First-principles data

1. H interstitial in amorphous InGaZnO₄ (cooling rate 270 K/ps), Fermi energy at E_C, chemical potential set by ½H₂: DFT (r2SCAN) (remark: a learned potential made the glass; not checked against measurements) sample-to-sample standard deviation of the lowest-energy-site formation energy, charge state +1 0.13 eV, sample-to-sample standard deviation of the defect formation energy at the lowest-energy site (q = -1, only hydride configurations counted at q = -1) 0.17 eV
2. missing oxygen atom in amorphous Ga-Zn oxide with an Ga-to-Zn atomic ratio of 1:5, Fermi energy at E_C, chemical potential set by ½O₂: DD-PBE0 (remark: a learned potential made the glass; not checked against measurements) sample-to-sample standard deviation of the lowest-energy-site formation energy, charge state +2 0.27 eV, sample-to-sample standard deviation of the lowest-energy-site formation energy, charge state 0 0.21 eV
3. interstitial hydrogen in amorphous indium gallium zinc oxide (In:Ga:Zn = 3:1:2), Fermi energy at E_C, chemical potential set by ½H₂: hybrid DFT (HSE06) (remark: a learned potential made the glass; not checked against measurements) sample-to-sample standard deviation of the lowest-energy-site formation energy, charge state +1 0.13 eV, sample-to-sample standard deviation of the defect formation energy at the lowest-energy site (q = -1, only hydride configurations counted at q = -1) 0.19 eV
4. missing oxygen atom in amorphous In-Ga oxide with an In-to-Ga atomic ratio of 1:2, Fermi energy at E_C, chemical potential set by ½O₂: DD-PBE0 (remark: a learned potential made the glass; not checked against measurements) sample-to-sample standard deviation of the lowest-energy-site formation energy, charge state +2 0.26 eV, sample-to-sample standard deviation of the lowest-energy-site formation energy, charge state 0 0.18 eV
5. interstitial hydrogen in amorphous indium gallium zinc oxide (In:Ga:Zn = 3:1:1), Fermi energy at E_C, chemical potential set by ½H₂: HSE06 (relaxed in HSE06) (remark: a learned potential made the glass; not checked against measurements) sample-to-sample standard deviation of the lowest-energy-site formation energy, charge state +1 0.13 eV, sample-to-sample standard deviation of the defect formation energy at the lowest-energy site (q = -1, only hydride configurations counted at q = -1) 0.13 eV
6. interstitial H in amorphous In-Ga-Zn oxide (In:Ga:Zn = 2:2:1), Fermi level at the conduction band minimum, against ½H2: DFT (r2SCAN) (remark: a learned potential made the glass; not checked against measurements) sample-to-sample standard deviation of the lowest-energy-site formation energy, charge state +1 0.11 eV, sample-to-sample standard deviation of the defect formation energy at the lowest-energy site (q = -1, only hydride configurations counted at q = -1) 0.24 eV
7. an O vacancy in amorphous In-Ga-Zn oxide (In:Ga:Zn = 2:3:1), Fermi level at the conduction band minimum, against ½O2: DFT (r2SCAN) (remark: a learned potential made the glass; not checked against measurements) sample-to-sample standard deviation of the lowest-energy-site formation energy, charge state +2 0.15 eV, sample-to-sample standard deviation of the lowest-energy-site formation energy, charge state 0 0.12 eV